DFT results

* BiSbSeTe2, sheet: HSE06@PBE (remark: doubtful) electron affinity (EA) 4.3 eV
* ordered Si0.5Ge0.5(11-20) in P3m1, #156, film thickness: 7.9 Å, termination: H: PBEsol electron affinity (EA) 3.4 eV
* Al2CTe in R3m, (11-20) surface, 3.6 Å film: WC electron affinity (EA) 3.5 eV
* HfSnO4 in Cmmm, (010) surface, 6.8 Å film: PBEsol electron affinity (EA) 4.9 eV
* ordered Mg0.5Zn0.5O(11-20) in P3m1, #156, d_slab = 6.6 Å: PBE electron affinity (EA) 3.6 eV
* YScN2(100) in P4/nmm, #129, d_slab = 6.7 Å: r2SCAN electron affinity (EA) 1.9 eV
* ordered W0.5Mo0.5O3 in Pm, #6, sheet, 2 layers thick: rev-vdW-DF2 (remark: doubtful) electron affinity (EA) 8.4 eV
* 1T-SnSSe, sheet, 2 layers thick: PBE0@PBE (remark: doubtful) electron affinity (EA) 5.1 eV
* CsTlClI in P4mm, (110) surface, 13.7 Å film: r2SCAN electron affinity (EA) 1.7 eV
* BAs in P3m1, sheet, 1 layer: PW91 electron affinity (EA) 4.2 eV
* ordered Hg0.2Zn0.8Se0.6Te0.4(11-20) in R3m, #160, d_slab = 8.3 Å: r2SCAN electron affinity (EA) 3.8 eV
* Sc4AlN5 in C2/m, (110) surface, 8.8 Å film: PBEsol electron affinity (EA) 2.6 eV
* pseudobrookite-type MgTi2O5(001), d_slab = 10.0 Å: PBEsol electron affinity (EA) 3.9 eV
* Bi2Sb2SeTe5, sheet: r2SCAN (remark: doubtful) electron affinity (EA) 4.4 eV
* Ga2AlAs3(11-20) in P3m1, #156, d_slab = 10.0 Å: HSE06@PBE electron affinity (EA) 4.0 eV
* wurtzite MgTe(11-20), d_slab = 11.5 Å: PBE electron affinity (EA) 3.2 eV
* CaBaS2 in R-3m, (11-20) surface, 4.2 Å film: WC electron affinity (EA) 1.6 eV
* B2CSe, sheet: revPBE (remark: doubtful) electron affinity (EA) 1.9 eV
* wolframite InTaO4 in P2/c, (001) surface, 10.4 Å film: r2SCAN electron affinity (EA) 3.7 eV
* ordered SrHf0.5Ti0.5O3(100) in I4/m, #87, d_slab = 11.2 Å: PBE electron affinity (EA) 3.2 eV
* ilmenite MgSnO3(0001), d_slab = 19.0 Å: BLYP+D3(BJ) electron affinity (EA) 3.1 eV
* BiSbTe3, sheet: HSE06@PBE electron affinity (EA) 4.2 eV
* Ga3As2Sb(010) in Imm2, #44, d_slab = 18.5 Å: BLYP+D3(BJ) electron affinity (EA) 3.7 eV
* Zn3S2Se(100) in Imm2, #44, d_slab = 5.8 Å: PBE0@PBE electron affinity (EA) 3.0 eV
* HfSTe, sheet: HSE06 electron affinity (EA) 4.5 eV
* Na4OBr2(001) in I4/mmm, #139, d_slab = 21.8 Å: LDA (remark: doubtful: the cell may not be fully relaxed) electron affinity (EA) 2.4 eV
* LiI in Fm-3m, (110) surface, 10.6 Å film: HSE06@PBE electron affinity (EA) 1.9 eV; vs measured: LiI (Fm-3m): electron affinity 1.4 eV
* RbAu(110) in Pm-3m, #221, d_slab = 17.8 Å: TPSS electron affinity (EA) 2.6 eV
* 1T-SnSe2 in P-3m1, sheet, 1 layer: PBE+D3(BJ) electron affinity (EA) 5.2 eV; vs measured: SnSe2 (P-3m1): electron affinity 5.18 eV (n-type)
* SrH2, (001) film, ~14 Å thick, outermost H replaced by Br: r2SCAN+D4 electron affinity (EA) 2.4 eV
* CsCl, (110) film, ~14 Å thick, outermost Cl replaced by I: r2SCAN+D4 electron affinity (EA) 1.5 eV
* InGaN2 in Pmn21, (100) surface, 5.1 Å film: PBE electron affinity (EA) 4.7 eV